Calculated properties

[PBE0-D3(BJ) on r²SCAN+rVV10 geometries] amorphous Al2SiO5, reaction Si-O + H2 → Si-H + H-O of one molecule with one Si-O bond, at one 1.61 Å bond picked for a low product, with the attacked Si bonded to 4 O, and the leaving O to 1 Si and 1 Al at an angle of 113° to the bond (remark: the same calculation in r2SCAN+rVV10 missed its lab check on reaction energies; a learned potential made the glass; other bonds change too; the search is unsure in glasses with a metal): reaction energy (from the free gas and the empty glass, negative if favourable) = 0.31 eV
[r²SCAN+rVV10//rev-vdW-DF2] reaction HiPr-amd* → iPr-amd* + H* on Al/Cu-terminated θ-CuAl2(101), HiPr-amd: N,N'-diisopropylacetamidine, iPr-amd: N,N'-diisopropylacetamidinate (remark: not checked against measurements): reaction energy (each species adsorbed separately) = -0.42 eV
[r²SCAN on r²SCAN+rVV10 geometries] organosilicate glass (SiCOH) with one methyl group to each Si (modelled as Si22C22O33H66), reaction Si-CH3 + H2S → Si-SH + CH4 of one molecule with one Si-CH3 bond, at one 1.85 Å bond picked as typical, with the attacked Si bonded to 3 O and 1 C, and the leaving C to 3 H and 1 Si at angles of 110°, 111° and 112° to the bond (remark: the same calculation in r2SCAN+rVV10 missed its lab check on reaction energies; the glass is a bond-switching model): reaction energy (from the free gas and the empty glass, with the by-product removed to the gas, negative if favourable) = -0.68 eV
[rev-vdW-DF2] reaction SiH₂I₂* → SiHI₂* + H* on Si-terminated NiSi₂(111) precovered with 5.2 CH₂CHCH₂ per nm², lateral cell area: 1.15 nm² (remark: not checked against measurements; the surface itself rearranges; the layer rearranges into a higher form than its reference, and a lower one may exist; the layer has a lower arrangement that the search missed; the search may have missed a lower arrangement of the layer): reaction energy (each species adsorbed separately) = 0.14 eV
[rev-vdW-DF2//r²SCAN+rVV10] Si0.5Ge0.5(100)-(2×1), with one F on each dimer atom, etch step (*Si)GeF3 + *Ge-F → *Si + *Ge + GeF4(g) (GeF4 leaving, with a neighbour's F; once the site has reacted with 2 F2), at the Ge that starts bonded to F at 1.70, F at 1.76, F at 1.76, F at 2.27 and Si at 2.37 Å, whose 2.37 Å bond breaks, 1.22 nm² cell (remark: r2SCAN+rVV10 missed its lab check on desorption; may include the relief of strain in an etched pit; one random arrangement of the alloy): reaction energy (to the separated products) = 1.29 eV, desorption energy of the gaseous product = 0.40 eV
[optB88-vdW//rev-vdW-DF2] O₂_ad → 2 O_ad on Rh(211) with a preadsorbed O layer of 7.5 atoms nm⁻², lateral cell area: 1.07 nm² (remark: not checked against measurements; an adsorbed state may be short-lived): reaction energy (each species adsorbed separately) = -1.38 eV
[optB88-vdW//rev-vdW-DF2] the reaction Ta(CH3)3(NH2)Cl2* → Ta(CH3)2(NH2)Cl2* + CH3* on N-terminated ε-TaN(10-11) (remark: this method puts whole depositions too far uphill; a bond is so stretched that an adsorbate may be little more than its pieces; a pose with a barely broken bond is lower): reaction energy (each species adsorbed separately) = -2.06 eV
[rev-vdW-DF2//r²SCAN+rVV10] α-cristobalite SiO₂(101) surface with 4.9 single silanol groups/nm², reaction O-Al(NMe2)2* + H2O → O-Al(NMe2)(OH)* + HNMe2 (co-reactant's ligand exchange; following O-H* + Al(NMe2)3 → O-Al(NMe2)2* + HNMe2; the grafted Al is bonded to one O and one OH of the surface), lateral cell size 1.63 nm² (remark: not checked against measurements): reaction energy (from the separated reactants to the separated products, at the best site found) = -0.55 eV, reaction energy (from the separated reactants to the adsorbed products, before desorption) = -1.67 eV
[r²SCAN+rVV10//rev-vdW-DF2] reaction Co(CH3C(O)CHC(CH2)O)(acac)2* → Co(acac)2* + CH3C(O)CHC(CH2)O* on Al/Co-terminated CoAl(110), acac: acetylacetonate (remark: this method puts whole depositions too far uphill; close to its periodic image, so may depend on the cell's size; the energy of spin polarization is rev-vdW-DF2's; the program warned about an electronic state; the slab's lower magnetic state isn't used): reaction energy (each species adsorbed separately) = -1.12 eV
[rev-vdW-DF2//r²SCAN+rVV10] (0001) surface of β-Si₃N₄ with 6.0 NH₂ nm⁻² and 6.0 NH nm⁻², etch step (*N)SiF3 + HCl(g) + H2O(g) → *NH + H2O(g) + SiClF3(g) (HCl breaking the last Si-N back bond, with H2O as the proton's relay; once the site has reacted with 2 HF; the site also has a dative bond), A = 1.50 nm² per surface cell (remark: not checked against measurements; other bonds change too; the reference surface relaxed to a lower form): reaction energy (from the separated reactants to the separated products) = -0.07 eV
[rev-vdW-DF2] scission of surface-bound Co(CO)₃(NO) into surface-bound Co(CO)₂(NO) and CO on Co(0001) (remark: this method puts whole depositions too far uphill; a ligand is bound by another atom than usual): reaction energy (each species adsorbed separately) = -0.18 eV
[RPBE//r²SCAN+rVV10] otherwise clean Ge(001)-2×1, reaction H* + Br* → HBr(g) (recombinative desorption) at neighbouring atoms of two dimers in one row (Ge-H and Sn-Br), 2.56 nm² cell (remark: not checked against measurements): reaction energy (to the separated products) = 1.20 eV
[r²SCAN+rVV10//rev-vdW-DF2] reaction H2* + Cl* → HCl* + H* on Si-terminated PtSi(011) (axes b < a < c) precovered with 6.3 Cl per nm², lateral cell area: 1.58 nm² (remark: not checked against measurements; the layer rearranges into a higher form than its reference, and a lower one may exist; the surface itself rearranges): reaction energy (each species adsorbed separately) = -0.08 eV
[r²SCAN+rVV10] otherwise clean InN(10-10) surface, reaction SiH3* → SiH2* + H* (decomposition of an adsorbed fragment; the group's H moves to a surface N atom that is two bonds from its site, and its Si atom bonds to a surface In atom that is three or more bonds from its site) at two bonded surface atoms (In-H and N-SiH3), lateral cell area of 1.61 nm² (remark: not checked against measurements): reaction energy (to the product, at the best site found) = -0.81 eV
[r²SCAN+rVV10//rev-vdW-DF2] N₂H₄* → NH₂NH* + H* on acac-precovered Ir(111) (3.1 acac/nm²), 1.61 nm² cell, acac: acetylacetonate (remark: not checked against measurements; the layer rearranges into a higher form than its reference, and a lower one may exist; the layer rearranges into a lower form than its reference; the layer has a lower arrangement that the search missed; the search may have missed a lower arrangement of the layer): reaction energy (each species adsorbed separately) = 0.40 eV
[optB88-vdW//rev-vdW-DF2] surface reaction SiHBr₂_ads → SiHBr_ads + Br_ads on tetragonal MoSi₂(110) terminated by both Mo and Si atoms (remark: not checked against measurements): reaction energy (each species adsorbed separately) = -0.04 eV